First-principles data

Sc2AlIn3N6 (P2/m)
functional: B3LYP
computed band gap: 2.43 eV

Ac₂O₂BrCl (P4mm, No. 99), Cl-site S (S(Cl)), 1 in every 4 substituted
functional: PBEsol
substitution energy: 2.99 eV

ordered In₀.₇₅Al₀.₂₅N (Pm, No. 6)
functional: PET-OMAD-S (machine-learned potential)
shear modulus (VRH average): 62.84 GPa
aggregate Young's modulus Y (VRH): 164.7 GPa
Poisson's ratio from the Hill-averaged bulk and shear moduli: 0.310
hardness (Vickers, empirical estimate): 9.489 GPa
longitudinal sound speed in the polycrystalline material: 6.029 km s⁻¹
shear sound speed (polycrystalline): 3.162 km s⁻¹

BiSb3Se3Te3 (Pm), neutral Bi interstitial, 40-atom cell, from the pure elements
functional: revPBE+D3(BJ)
remark: doubtful: it includes the strain energy of another functional's geometry
formation enthalpy: 1.87 eV

magnesium cadmium zinc sulfide MgCdZn₂S₄ (Cm, No. 8)
functional: r2SCAN
computed band gap: 2.60 eV

Co-Fe compound CoFe (P3̄m1, No. 164), Co-site Ni (Ni(Co)), 12.5% Ni-doped, under +1.5% (0001) epitaxial strain
functional: PBEsol
remark: not the ground state; doubtful: the cells may be in different spin or electronic states, so their differences needn't come from the stated change
cell length c: 7.729 Å
lattice volume change on a per-atom basis: 0.649 %

ordered MgS₀.₅Se₀.₅(112̄0) surface (R3m, No. 160), thickness t = 6.1 Å
functional: HSE06@PBE
ionisation energy: 6.63 eV

ordered WS₁.₅Se₀.₅ (P3m1, No. 156), neutral interstitial H (Hᵢ), 24 atoms per supercell
functional: r²SCAN+D3(BJ)
maximum atomic displacement in the host lattice: 0.099 Å